rhombohedral Ga₂In₅P₃Sb₄ (R3m, no. 160) by r²SCAN (remark: doubtful; metallic, and in good metals electrons carry most of the heat; the lattice part leaves out scattering by electrons, so may be too high) => basal-plane (⊥ c) lattice thermal conductivity at T = 300 K 5.920 W m-1 K-1